GGA-PBEsol run on Ag3V (#221), fixed VPd3 cell finished: net spin moment = 0.84 μB per atom